First-principles data

| formula | symmetry | case | method | remark | transverse acoustic velocity v<sub>T</sub> in polycrystalline form [km/s] | Debye temperature Θ<sub>D</sub> from the average sound velocity [K] |
|---|---|---|---|---|---|---|
| MgBeSnPbAs4 | P1 | - | MACE-MPA-0 (machine-learned potential) | - | 1.938 | 218.8 |
| BaMn<sub>2</sub>Si<sub>2</sub> (barium manganese silicide) | I4/mmm, no. 139 | - | r2SCAN | doubtful: it relaxed to a cell whose proportions differ from the given one's by over 8% | 3.346 | 398.7 |
| Fe<sub>4</sub>IrCoSi<sub>2</sub> (iron iridium cobalt silicide) | P-4m2, no. 115 | - | r2SCAN | - | 3.103 | 458.4 |
| KCaClBr2 | Cmcm | - | r2SCAN | - | 2.015 | 213.4 |
| YPtSiGe | Cm | - | MACE-MPA-0 (machine-learned potential) | - | 1.966 | 246.1 |
| Cu<sub>2</sub>GeS<sub>2</sub>Te | Imm2, no. 44 | - | r2SCAN | - | 2.501 | 302.1 |
| CaCuFeP2 | I-4m2 | - | PBEsol | not the ground state | 3.864 | 522.3 |
| TaMnPd<sub>6</sub> intermetallic | P4/mmm, no. 123 | at 10 GPa | HSE06 | - | 2.890 | 395.0 |
| LaO<sub>6</sub>PtSb | P-31m, no. 162 | - | SevenNet-0 (machine-learned potential) | - | 2.269 | 311.5 |
| Sr<sub>2</sub>FeCuP<sub>2</sub> (strontium iron copper phosphide) | P-6m2, no. 187 | - | r2SCAN | not the ground state | 3.042 | 362.1 |
| K<sub>2</sub>LiSb (potassium lithium antimonide) | Cmcm, no. 63 | - | PBEsol | - | 1.912 | 194.3 |
| TiWAl<sub>10</sub> intermetallic | P312, no. 149 | - | r2SCAN | - | 4.163 | 550.8 |
| CaMgPb<sub>2</sub>P<sub>4</sub> (calcium magnesium lead phosphide) | Ama2, no. 40 | - | MACE-MPA-0 (machine-learned potential) | - | 1.015 | 111.3 |
| In<sub>4</sub>Sb<sub>2</sub>SeSn | Aem2, no. 39 | - | PET-OMAD-S (machine-learned potential) | - | 1.677 | 173.6 |
| K<sub>2</sub>LiP (potassium lithium phosphide) | Cmcm, no. 63 | - | PBEsol | - | 2.438 | 266.6 |
| Ta<sub>3</sub>NbMo<sub>2</sub> intermetallic | I4/mmm, no. 139 | I4/mmm order with 67% unlike pairs | PET-OMAD-S (machine-learned potential) | - | 1.736 | 228.9 |
| AlAsInP | P3m1, no. 156 | - | PBEsol | - | 2.805 | 322.7 |
| Ni2AuCuSn4 | P-31m | - | PET-OMat-S (machine-learned potential) | - | 1.918 | 239.3 |
| ScSb (scandium antimonide) | P6<sub>3</sub>/mmc, no. 194 | started as NiAs type | HSE06 | - | 2.858 | 319.4 |
| As<sub>4</sub>BeGeSiZn | P1, no. 1 | - | SevenNet-0+D3(BJ) (machine-learned potential) | - | 1.920 | 236.2 |
| TiNbSb (titanium niobium antimonide) | Pnma, no. 62 | - | PBEsol | - | 2.795 | 350.4 |
| MgIr<sub>2</sub>Sn<sub>2</sub> intermetallic | Pmmn, no. 59 | - | r2SCAN | - | 2.276 | 285.2 |
| Pd5Cu3 | I4mm | on the lattice of Ag5Cu3 | PBEsol | doubtful | 1.984 | 270.6 |
| Zr<sub>3</sub>CrAl<sub>3</sub>Si<sub>2</sub> (zirconium chromium aluminum silicide) | P-62m, no. 189 | - | r2SCAN | - | 3.947 | 507.4 |
| K2CdGeSe3S | Cmm2 | - | PET-OMat-S (machine-learned potential) | - | 1.597 | 174.0 |
| RhNiAl | P3m1 | - | PBEsol | - | 3.358 | 474.8 |
| Nb2Rh | Fmmm | - | rev-vdW-DF2 | - | 2.436 | 320.1 |
| TlRuCrO<sub>6</sub> (thallium ruthenium chromium oxide) | P-31c, no. 163 | - | SevenNet-0 (machine-learned potential) | - | 1.567 | 229.2 |
| Ce<sub>2</sub>MnIr<sub>4</sub>As<sub>3</sub> (cerium manganese iridium arsenide) | P-4m2, no. 115 | - | PBEsol | not the ground state | 2.363 | 304.6 |
| La<sub>2</sub>YIn<sub>3</sub>Te<sub>6</sub> (lanthanum yttrium indium telluride) | C2/m, no. 12 | - | r2SCAN | - | 1.780 | 177.6 |
| HfCo<sub>2</sub>Ga intermetallic | P4<sub>2</sub>/mmc, no. 131 | - | PET-OMat-S (machine-learned potential) | - | 2.475 | 342.6 |
| RhNiCu<sub>2</sub>Al<sub>4</sub> intermetallic | Immm, no. 71 | - | SevenNet-l3i5 (machine-learned potential) | - | 2.040 | 292.5 |